Simulation summary

When orthorhombic NbV2Ir5 (space group No. 38) is calculated with PBEsol, the D(E) averaged from about 0.4 eV below to about 0.4 eV above E_F is 0.803 states/eV per atom, the G_Hill is 168.2 GPa, the E_Hill is 429.1 GPa, the largest normal-mode wavenumber at the simulation cell's Brillouin-zone center is 295.1 cm-1, the enthalpy of mixing ΔH_mix from the Amm2 end members V3Ir5 and Nb3Ir5 is 4.553 meV per atom and the ν_VRH is 0.276. We ran PBEsol on a substitutional tin impurity at the indium site in tetragonal Ca2Zn2In (space group No. 127) (site fraction 1/6) and found that its D(E) averaged from about 0.4 eV below to about 0.4 eV above E_F is 0.586 states/eV per atom. When a neutral Ga-on-Mg antisite in Mg6Ga5N (space group R-3c) (24-atom cell) is calculated with HSE06, the D(E) averaged from about 0.4 eV below to about 0.4 eV above E_F is 0.249 states/eV per atom. When a substitutional silver impurity at the rhodium site (site 1 of 3) in tetragonal ordered LaRh2Ge1.5Si0.5 (space group No. 115) (site fraction 1/16) is calculated with HSE06, the D(E) averaged from about 0.4 eV below to about 0.4 eV above E_F is 0.484 states/eV per atom. We ran r2SCAN on B substituting for C in V3Al2C (space group P4132) (1 in 4) and found that its D(E) averaged from about 0.4 eV below to about 0.4 eV above E_F is 0.485 states/eV per atom. We ran r2SCAN on a substitutional cadmium impurity at the aluminum site (next to 8 Al and 4 W) in tetragonal Ti2WAgAl8 (space group No. 99) (site fraction 1/16) (remark: doubtful: the cells may be in different spin or electronic states, so their differences needn't come from the stated change) and found that its D(E) averaged from about 0.4 eV below to about 0.4 eV above E_F is 0.516 states/eV per atom. We ran r2SCAN+SOC on a neutral carbon-site vacancy (site 3 of 3) in monoclinic Ge7Si2C3 (space group No. 8) (36-atom simulation cell) and found that its D(E) averaged from about 0.4 eV below to about 0.4 eV above E_F is 0.119 states/eV per atom. When monoclinic Hf4NbCN4 (space group No. 8) is calculated with r2SCAN, the D(E) averaged from about 0.4 eV below to about 0.4 eV above E_F is 0.315 states/eV per atom. When a substitutional carbon impurity at the germanium site (next to 4 Ge, 2 Mo, 1 Si and 3 W) in orthorhombic WMo2Ge4Si2 (space group No. 42) (25% C-doped) is calculated with PBEsol, the D(E) averaged from about 0.4 eV below to about 0.4 eV above E_F is 0.377 states/eV per atom. When a neutral phosphorus-site vacancy in rhombohedral YZrPSe (space group No. 160) (28-atom simulation cell) is calculated with v2-sregTM, the D(E) averaged from about 0.4 eV below to about 0.4 eV above E_F is 0.485 states/eV per atom. When monoclinic Pd2ZnSi2 (space group No. 12) is calculated with optB88-vdW, the D(E) averaged from about 0.4 eV below to about 0.4 eV above E_F is 0.311 states/eV per atom. When a neutral hafnium-site vacancy (site 2 of 3) in rhombohedral Hf6NbC7 (space group No. 166) (42-atom simulation cell) is calculated with r2SCAN+SOC, the D(E) averaged from about 0.4 eV below to about 0.4 eV above E_F is 0.258 states/eV per atom.